First-principles data

monoclinic neptunium iron germanide (NpFe2Ge2) (C2/m); r2SCAN; avg. Bader vol. (Np): 21.1 Å3; avg. Bader vol. (Fe): 13.3 Å3; avg. Bader vol. (Ge): 19.2 Å3